compound; symmetry; system; functional; remark; average residual resistivity per at.% over crystal directions, dilute limit [μΩ cm per at.%]
hexagonal Al3Y; P63/mmc; C in an interstitial position (C_i); RPBE + defect scattering theory; not checked against measurements; 30.2